Relaxed structures from a DFT study of interstitial Ta at the Frank partial of vacancy type in Si (Fd-3m)

They can include metastable forms and reference structures, such as a clean host or a free molecule. Learned potentials proposed many of the starting structures, and made any amorphous part.

The defect in the dipole's cell (Si616Ta, charge +1), relaxed in r2SCAN:
617
Lattice="21.269 -20.057 -2.2998 19.0102 20.057 1.6686 0 0 15.3992" pbc="T T T"
Si 34.04 -6.052 -0.574
Si 34.051 -3.657 -0.587
Si 29.54 -3.298 -0.628
Si 36.284 -2.79 -0.603
Si 31.864 -7.057 -0.55
Si 22.997 -13.387 -0.356
Si 23.025 -11.037 -0.364
Si 29.716 -10.598 -0.448
Si 25.252 -10.172 -0.397
Si 25.276 -7.817 -0.403
Si 20.739 -7.298 -0.36
Si 27.463 -6.839 -0.447
Si 20.727 -4.992 -0.361
Si 27.455 -4.478 -0.441
Si 22.929 -4.221 -0.371
Si 18.6 -1.136 -0.383
Si 18.443 -17.277 -0.312
Si 20.715 -16.523 -0.331
Si 20.743 -14.174 -0.33
Si 16.197 -13.311 -0.282
Si 16.205 -10.951 -0.282
Si 18.487 -10.337 -0.323
Si 18.5 -8.019 -0.336
Si 14.02 -6.879 -0.289
Si 14.036 -4.545 -0.331
Si 16.342 -4.169 -0.349
Si 22.761 -1.942 -0.305
Ta 29.241 1.363 -0.258
Si 11.762 -9.709 -0.18
Si 11.729 -7.321 -0.155
Si 24.887 -1.146 -0.209
Si 24.619 1.107 -0.187
Si 7.359 -6.048 -0.077
Si 7.393 -3.632 -0.037
Si 9.662 -2.884 -0.044
Si 0.574 0.393 0.035
Si 2.821 -0.38 0.052
Si 7.313 0.44 0.135
Si 9.548 -0.347 0.242
Si 30.731 -3.881 1.348
Si 32.92 -2.867 1.339
Si 13.181 -1.368 1.268
Si 33.042 -0.427 1.287
Si 39.709 -0.379 1.323
Si 30.818 0.309 1.322
Si 37.464 0.396 1.312
Si 30.72 -6.32 1.374
Si 15.46 -1.138 1.422
Si 32.907 3.673 1.41
Si 32.936 6.088 1.439
Si 26.372 -13.256 1.539
Si 26.398 -10.88 1.524
Si 28.579 -9.882 1.483
Si 28.613 -7.492 1.475
Si 24.136 -7.124 1.532
Si 24.145 -4.79 1.541
Si 26.338 -3.815 1.515
Si 15.428 1.127 1.52
Si 30.623 3.016 1.534
Si 28.548 7.371 1.524
Si 28.521 9.759 1.53
Si 21.865 -17.286 1.591
Si 24.122 -16.488 1.578
Si 17.328 -14.119 1.634
Si 24.144 -14.125 1.566
Si 19.604 -13.417 1.601
Si 19.629 -11.078 1.597
Si 21.884 -10.308 1.566
Si 21.907 -7.974 1.559
Si 15.112 -7.743 1.631
Si 17.402 -7.238 1.592
Si 17.42 -4.941 1.576
Si 19.638 -4.225 1.567
Si 12.966 -3.654 1.593
Si 19.611 -1.92 1.552
Si 26.257 -1.488 1.64
Si 21.755 -1.148 1.607
Si 17.535 1.951 1.588
Si 23.943 4.199 1.64
Si 26.249 4.565 1.646
Si 26.263 6.905 1.604
Si 21.785 8.043 1.647
Si 21.8 10.361 1.648
Si 24.08 10.984 1.616
Si 24.095 13.346 1.628
Si 12.845 -10.632 1.727
Si 15.117 -10.085 1.65
Si 21.686 1.152 1.659
Si 17.357 4.229 1.669
Si 12.773 4.421 1.734
Si 19.556 5.009 1.656
Si 19.547 7.315 1.668
Si 14.991 7.807 1.71
Si 15.024 10.167 1.717
Si 17.251 11.043 1.687
Si 17.282 13.396 1.69
Si 19.537 14.188 1.668
Si 19.566 16.538 1.679
Si 21.838 17.293 1.668
Si 8.414 -6.99 1.832
Si 10.659 -6.365 1.795
Si 10.662 -3.947 1.839
Si 28.024 0.173 1.828
Si 23.826 1.932 1.78
Si 12.802 6.798 1.752
Si 10.567 10.595 1.77
Si 3.978 -3.549 1.917
Si 6.248 -2.8 1.905
Si 10.692 3.145 1.932
Si 6.231 3.661 1.938
Si 6.242 6.055 1.911
Si 8.42 7.054 1.877
Si 6.197 -0.387 2.035
Si 3.96 0.409 1.989
Si 3.996 2.802 1.952
Si 10.564 0.679 2.222
Si 29.79 -0.781 3.144
Si 12.604 -0.121 3.134
Si 36.288 -2.789 3.248
Si 36.355 -0.395 3.241
Si 34.134 0.407 3.227
Si 31.862 -7.054 3.302
Si 34.041 -6.053 3.275
Si 34.053 -3.659 3.262
Si 29.611 -3.205 3.306
Si 34.046 2.822 3.317
Si 36.312 3.574 3.291
Si 29.716 -10.597 3.403
Si 27.477 -6.802 3.412
Si 27.506 -4.428 3.425
Si 16.454 -1.901 3.367
Si 14.217 1.584 3.438
Si 29.613 4.06 3.435
Si 29.629 6.45 3.439
Si 31.88 7.04 3.375
Si 18.448 -17.276 3.54
Si 20.718 -16.521 3.521
Si 20.746 -14.171 3.521
Si 23.001 -13.383 3.495
Si 23.03 -11.031 3.486
Si 18.487 -10.336 3.526
Si 25.257 -10.161 3.454
Si 18.504 -8.017 3.513
Si 25.29 -7.803 3.451
Si 20.744 -7.291 3.488
Si 20.739 -4.983 3.486
Si 14.036 -4.544 3.519
Si 16.342 -4.169 3.5
Si 22.942 -4.207 3.47
Si 22.827 -1.922 3.503
Si 18.597 -1.136 3.465
Si 24.959 -1.113 3.539
Si 18.536 1.163 3.515
Si 25.175 7.776 3.536
Si 25.173 10.121 3.53
Si 27.444 10.68 3.475
Si 16.192 -13.316 3.566
Si 16.205 -10.954 3.566
Si 14.021 -6.877 3.56
Si 20.676 1.939 3.572
Si 27.324 3.68 3.568
Si 13.972 3.869 3.633
Si 20.651 4.245 3.574
Si 16.16 4.822 3.604
Si 22.869 4.967 3.571
Si 16.158 7.149 3.626
Si 22.887 7.264 3.567
Si 18.383 7.998 3.598
Si 18.403 10.33 3.605
Si 13.883 10.884 3.649
Si 20.656 11.102 3.579
Si 13.912 13.26 3.646
Si 20.683 13.44 3.587
Si 16.137 14.137 3.619
Si 22.959 14.145 3.562
Si 16.16 16.5 3.62
Si 18.417 17.301 3.608
Si 11.763 -9.706 3.668
Si 11.732 -7.32 3.694
Si 24.934 1.149 3.651
Si 27.233 1.365 3.711
Si 11.666 7.492 3.69
Si 11.704 9.881 3.688
Si 7.358 -6.049 3.774
Si 7.392 -3.632 3.813
Si 9.662 -2.884 3.806
Si 9.56 6.323 3.801
Si 2.823 -0.379 3.903
Si 0.577 0.394 3.887
Si 7.366 2.877 3.867
Si 9.548 3.892 3.851
Si 7.311 0.441 3.985
Si 9.546 -0.347 4.092
Si 30.783 0.358 5.031
Si 13.178 -1.368 5.117
Si 33.003 -0.434 5.113
Si 30.732 -6.346 5.244
Si 30.76 -3.929 5.215
Si 32.925 -2.875 5.19
Si 39.719 -0.379 5.181
Si 37.48 0.397 5.174
Si 28.579 -9.883 5.334
Si 28.616 -7.494 5.327
Si 15.456 -1.137 5.269
Si 30.626 2.915 5.278
Si 32.894 3.661 5.252
Si 32.928 6.082 5.282
Si 21.863 -17.286 5.444
Si 24.121 -16.488 5.429
Si 24.143 -14.125 5.417
Si 26.371 -13.256 5.39
Si 19.626 -11.082 5.446
Si 26.398 -10.88 5.375
Si 21.88 -10.314 5.415
Si 21.9 -7.981 5.409
Si 17.401 -7.239 5.44
Si 24.126 -7.136 5.382
Si 17.422 -4.941 5.424
Si 24.126 -4.808 5.39
Si 19.642 -4.224 5.411
Si 26.315 -3.858 5.368
Si 12.965 -3.654 5.442
Si 19.637 -1.918 5.382
Si 21.788 -1.149 5.421
Si 15.423 1.127 5.366
Si 17.528 1.952 5.431
Si 28.551 7.385 5.372
Si 28.521 9.763 5.39
Si 17.323 -14.122 5.482
Si 19.6 -13.421 5.451
Si 15.113 -10.091 5.498
Si 15.111 -7.747 5.479
Si 26.098 -1.564 5.509
Si 21.732 1.15 5.476
Si 23.886 1.909 5.547
Si 17.356 4.23 5.516
Si 23.95 4.185 5.489
Si 26.248 4.578 5.478
Si 19.555 5.01 5.502
Si 26.267 6.912 5.453
Si 19.546 7.316 5.516
Si 21.783 8.044 5.495
Si 21.8 10.362 5.497
Si 17.251 11.044 5.536
Si 24.08 10.984 5.463
Si 24.095 13.346 5.477
Si 17.282 13.396 5.54
Si 19.537 14.188 5.518
Si 19.566 16.538 5.529
Si 21.838 17.294 5.518
Si 12.839 -10.641 5.574
Si 10.658 -6.365 5.643
Si 12.773 4.422 5.584
Si 12.801 6.799 5.601
Si 14.991 7.807 5.56
Si 15.024 10.167 5.567
Si 10.566 10.598 5.619
Si 8.413 -6.989 5.685
Si 10.662 -3.947 5.688
Si 8.42 7.055 5.727
Si 3.977 -3.548 5.767
Si 6.248 -2.799 5.755
Si 27.724 0.141 5.753
Si 3.957 0.409 5.842
Si 3.995 2.802 5.803
Si 10.692 3.146 5.782
Si 6.231 3.661 5.789
Si 6.242 6.055 5.762
Si 6.195 -0.386 5.886
Si 10.564 0.68 6.072
Si 29.699 -0.668 6.849
Si 12.604 -0.122 6.985
Si 34.043 -6.052 7.127
Si 34.057 -3.657 7.114
Si 29.59 -3.144 7.104
Si 36.289 -2.79 7.1
Si 36.334 -0.396 7.083
Si 34.104 0.404 7.055
Si 36.304 3.571 7.139
Si 31.871 -7.067 7.163
Si 16.463 -1.9 7.207
Si 34.035 2.819 7.159
Si 29.624 3.983 7.238
Si 31.871 7.028 7.22
Si 22.998 -13.384 7.345
Si 23.028 -11.032 7.336
Si 29.716 -10.598 7.254
Si 25.257 -10.16 7.304
Si 25.29 -7.801 7.3
Si 20.736 -7.299 7.337
Si 27.48 -6.798 7.261
Si 20.727 -4.993 7.335
Si 27.511 -4.422 7.269
Si 16.342 -4.169 7.347
Si 22.926 -4.217 7.32
Si 18.608 -1.137 7.296
Si 18.547 1.162 7.346
Si 14.216 1.583 7.286
Si 29.628 6.404 7.262
Si 27.444 10.682 7.327
Si 18.435 -17.278 7.391
Si 20.71 -16.524 7.372
Si 20.742 -14.174 7.371
Si 16.186 -13.322 7.414
Si 16.2 -10.96 7.415
Si 18.482 -10.342 7.375
Si 18.497 -8.023 7.362
Si 14.02 -6.88 7.408
Si 14.036 -4.546 7.367
Si 22.758 -1.937 7.366
Si 24.865 -1.116 7.42
Si 20.689 1.936 7.383
Si 27.317 3.684 7.398
Si 20.649 4.242 7.419
Si 22.864 4.964 7.409
Si 22.886 7.262 7.412
Si 25.172 7.782 7.378
Si 18.383 7.998 7.447
Si 25.171 10.125 7.379
Si 20.656 11.101 7.428
Si 20.683 13.44 7.437
Si 22.959 14.146 7.41
Si 11.761 -9.712 7.515
Si 11.73 -7.323 7.542
Si 24.834 1.149 7.511
Si 13.974 3.868 7.482
Si 16.163 4.822 7.454
Si 16.158 7.148 7.475
Si 11.667 7.493 7.54
Si 11.704 9.883 7.539
Si 18.403 10.33 7.455
Si 13.883 10.885 7.5
Si 13.912 13.261 7.496
Si 16.138 14.136 7.47
Si 16.161 16.499 7.471
Si 18.418 17.301 7.459
Si 7.357 -6.045 7.622
Si 27.111 1.387 7.608
Si 7.392 -3.629 7.663
Si 9.662 -2.883 7.655
Si 0.575 0.394 7.747
Si 7.367 2.876 7.717
Si 9.549 3.893 7.701
Si 9.561 6.323 7.651
Si 2.822 -0.38 7.759
Si 7.313 0.441 7.836
Si 9.549 -0.347 7.942
Si 30.725 0.366 8.827
Si 32.959 -0.429 8.94
Si 30.731 -3.884 9.035
Si 32.912 -2.867 9.03
Si 13.19 -1.368 8.966
Si 39.698 -0.379 9.033
Si 37.447 0.394 9.026
Si 30.72 -6.321 9.079
Si 15.471 -1.137 9.116
Si 30.619 2.904 9.125
Si 32.886 3.655 9.099
Si 32.922 6.074 9.127
Si 26.371 -13.256 9.239
Si 26.398 -10.879 9.224
Si 28.578 -9.881 9.183
Si 28.615 -7.491 9.175
Si 24.12 -7.141 9.23
Si 24.116 -4.814 9.237
Si 26.305 -3.868 9.209
Si 19.6 -1.924 9.239
Si 15.43 1.128 9.209
Si 28.553 7.353 9.206
Si 28.524 9.744 9.232
Si 21.862 -17.287 9.292
Si 24.121 -16.488 9.278
Si 17.316 -14.128 9.331
Si 24.143 -14.125 9.266
Si 19.595 -13.425 9.3
Si 19.621 -11.086 9.295
Si 21.876 -10.318 9.265
Si 15.108 -10.097 9.347
Si 21.894 -7.986 9.258
Si 15.105 -7.752 9.328
Si 17.394 -7.245 9.289
Si 17.413 -4.947 9.273
Si 19.631 -4.229 9.261
Si 12.968 -3.654 9.291
Si 21.739 -1.15 9.282
Si 21.666 1.148 9.324
Si 17.537 1.949 9.268
Si 23.936 4.192 9.335
Si 26.236 4.587 9.306
Si 26.26 6.917 9.294
Si 21.783 8.041 9.341
Si 21.799 10.36 9.346
Si 24.078 10.989 9.31
Si 24.094 13.349 9.326
Si 12.834 -10.646 9.422
Si 26.058 -1.581 9.352
Si 23.798 1.923 9.394
Si 17.359 4.227 9.366
Si 12.775 4.419 9.433
Si 19.558 5.007 9.351
Si 12.804 6.796 9.45
Si 19.546 7.314 9.364
Si 14.992 7.806 9.41
Si 15.025 10.166 9.417
Si 17.252 11.043 9.387
Si 17.283 13.395 9.391
Si 19.537 14.188 9.369
Si 19.565 16.538 9.381
Si 21.838 17.293 9.37
Si 8.414 -6.988 9.529
Si 10.66 -6.365 9.491
Si 10.664 -3.946 9.537
Si 10.57 10.589 9.477
Si 3.978 -3.55 9.618
Si 6.248 -2.799 9.605
Si 27.677 0.124 9.56
Si 10.694 3.144 9.631
Si 6.232 3.661 9.639
Si 6.242 6.055 9.612
Si 8.42 7.054 9.578
Si 6.198 -0.387 9.736
Si 3.962 0.409 9.692
Si 3.997 2.802 9.653
Si 10.57 0.678 9.922
Si 29.658 -0.645 10.678
Si 12.613 -0.12 10.832
Si 29.578 -3.132 10.948
Si 36.279 -2.791 10.948
Si 36.289 -0.396 10.939
Si 34.034 0.397 10.914
Si 31.869 -7.069 10.99
Si 34.039 -6.051 10.972
Si 34.046 -3.654 10.957
Si 34.014 2.812 11.012
Si 36.291 3.564 10.993
Si 29.717 -10.603 11.098
Si 25.287 -7.8 11.148
Si 27.477 -6.795 11.109
Si 27.503 -4.415 11.114
Si 16.46 -1.901 11.067
Si 14.229 1.583 11.136
Si 29.603 3.964 11.103
Si 29.625 6.392 11.113
Si 31.867 7.02 11.066
Si 18.437 -17.278 11.238
Si 20.712 -16.523 11.22
Si 20.742 -14.173 11.219
Si 22.998 -13.384 11.194
Si 23.028 -11.032 11.185
Si 18.478 -10.346 11.225
Si 25.256 -10.16 11.153
Si 18.491 -8.027 11.212
Si 20.73 -7.304 11.186
Si 20.717 -4.998 11.184
Si 14.035 -4.546 11.218
Si 16.341 -4.17 11.199
Si 22.916 -4.223 11.168
Si 22.723 -1.946 11.216
Si 18.603 -1.138 11.164
Si 18.519 1.162 11.202
Si 20.654 1.94 11.24
Si 27.294 3.696 11.225
Si 25.166 7.792 11.219
Si 25.169 10.133 11.225
Si 27.443 10.683 11.165
Si 16.184 -13.329 11.265
Si 16.194 -10.964 11.265
Si 14.02 -6.88 11.259
Si 24.825 -1.12 11.258
Si 24.757 1.144 11.332
Si 27.017 1.411 11.341
Si 13.975 3.867 11.332
Si 20.649 4.245 11.273
Si 16.163 4.819 11.303
Si 22.869 4.965 11.266
Si 16.16 7.146 11.326
Si 22.883 7.264 11.263
Si 18.385 7.995 11.297
Si 18.404 10.328 11.305
Si 13.885 10.883 11.35
Si 20.656 11.1 11.278
Si 13.914 13.26 11.346
Si 20.683 13.439 11.287
Si 16.139 14.136 11.321
Si 22.959 14.144 11.262
Si 16.16 16.5 11.323
Si 18.416 17.301 11.311
Si 11.762 -9.71 11.363
Si 11.73 -7.322 11.392
Si 11.67 7.484 11.39
Si 11.711 9.87 11.389
Si 7.359 -6.049 11.471
Si 7.393 -3.632 11.512
Si 9.663 -2.884 11.505
Si 9.55 3.89 11.55
Si 9.562 6.32 11.499
Si 2.822 -0.38 11.605
Si 0.575 0.393 11.589
Si 7.368 2.875 11.566
Si 7.315 0.44 11.685
Si 9.55 -0.347 11.791
Si 30.662 0.341 12.713
Si 13.184 -1.367 12.817
Si 32.921 -0.442 12.839
Si 30.729 -6.351 12.913
Si 30.741 -3.93 12.853
Si 32.908 -2.884 12.888
Si 39.702 -0.38 12.872
Si 37.453 0.394 12.86
Si 28.579 -9.889 13.028
Si 28.614 -7.503 13.016
Si 15.462 -1.138 12.97
Si 30.596 2.899 13.019
Si 32.878 3.646 12.966
Si 32.914 6.072 12.977
Si 28.542 7.379 13.032
Si 21.863 -17.287 13.14
Si 24.122 -16.489 13.126
Si 24.143 -14.126 13.115
Si 19.598 -13.423 13.149
Si 26.371 -13.258 13.087
Si 19.623 -11.083 13.145
Si 26.397 -10.883 13.071
Si 21.878 -10.316 13.114
Si 21.894 -7.983 13.107
Si 17.397 -7.243 13.141
Si 24.12 -7.137 13.078
Si 17.416 -4.944 13.125
Si 24.111 -4.808 13.086
Si 19.635 -4.228 13.115
Si 26.297 -3.853 13.051
Si 12.967 -3.653 13.141
Si 19.616 -1.922 13.103
Si 15.431 1.127 13.07
Si 17.538 1.95 13.136
Si 26.251 4.61 13.142
Si 26.252 6.939 13.137
Si 28.519 9.765 13.076
Si 17.321 -14.123 13.183
Si 15.112 -10.094 13.198
Si 15.106 -7.749 13.179
Si 25.987 -1.567 13.213
Si 21.762 -1.149 13.156
Si 27.57 0.178 13.241
Si 21.641 1.152 13.174
Si 23.77 1.929 13.235
Si 17.356 4.228 13.218
Si 23.947 4.197 13.197
Si 19.555 5.007 13.203
Si 19.546 7.314 13.217
Si 21.784 8.043 13.194
Si 21.8 10.361 13.197
Si 17.252 11.042 13.237
Si 24.08 10.985 13.164
Si 24.095 13.346 13.178
Si 17.283 13.394 13.241
Si 19.538 14.187 13.218
Si 19.566 16.537 13.23
Si 21.839 17.293 13.219
Si 12.835 -10.636 13.275
Si 10.659 -6.366 13.342
Si 12.775 4.418 13.284
Si 12.804 6.795 13.302
Si 14.993 7.805 13.26
Si 15.026 10.165 13.268
Si 10.57 10.586 13.315
Si 8.413 -6.989 13.381
Si 10.663 -3.947 13.388
Si 8.421 7.051 13.425
Si 3.979 -3.55 13.467
Si 6.249 -2.8 13.454
Si 3.961 0.408 13.539
Si 3.996 2.801 13.501
Si 10.693 3.144 13.481
Si 6.232 3.66 13.487
Si 6.242 6.054 13.46
Si 6.198 -0.387 13.584
Si 10.567 0.679 13.772
Si 29.405 -0.94 14.287
Si 12.607 -0.121 14.685
Si 36.322 -0.396 14.776
Si 34.086 0.404 14.753
Si 36.301 3.569 14.841
Si 16.456 -1.9 14.917
Si 34.029 2.815 14.867
Si 29.621 6.481 14.948
Si 31.886 7.028 14.923
Si 14.222 1.583 14.989
Si 29.656 4.07 15.015
Si 27.443 10.681 15.021
Si 18.54 1.164 15.067
Si 26.816 1.484 15.072
Si 20.681 1.94 15.119
Si 27.306 3.758 15.076
Si 20.646 4.245 15.124
Si 22.863 4.968 15.118
Si 22.885 7.266 15.116
Si 25.174 7.779 15.084
Si 18.385 7.996 15.149
Si 25.17 10.123 15.081
Si 20.657 11.1 15.129
Si 20.684 13.439 15.137
Si 22.96 14.144 15.112
Si 13.974 3.867 15.184
Si 16.162 4.82 15.155
Si 16.159 7.147 15.176
Si 11.667 7.491 15.239
Si 11.705 9.881 15.237
Si 18.404 10.329 15.156
Si 13.883 10.885 15.198
Si 13.91 13.263 15.194
Si 16.137 14.136 15.169
Si 16.157 16.5 15.169
Si 18.415 17.3 15.158
Si 9.561 6.322 15.35
Si 7.367 2.876 15.416
Si 9.549 3.892 15.4
